Q: What does PBEsol+D3 give for orthorhombic Ba3SrBi2O in Immm (remark: doubtful: the cell and its end members may not have kept one structure)?
A: The energy of mixing from Ba4Bi2O and Sr4Bi2O in the I4/mmm structure is -16.69 meV/atom.

Q: What does PBEsol+D3 give for tetragonal Ba2Sr2Bi2O in I4/mmm (remark: doubtful: the cell and its end members may not have kept one structure)?
A: The energy of mixing from Ba4Bi2O and Sr4Bi2O in the I4/mmm structure is 87.14 meV/atom.